Formula	System	Theory	Total spin population on the B atoms [electrons]	Total spin population on the N atoms [electrons]	Total spin population on the Si atoms [electrons]
c-boron nitride	Si<sub>B</sub>-V<sub>B</sub> associate, charge state +1, total spin 3/2, point group approx. Cs	PBEsol on HSE06 geometries	0.06	2.93	0.01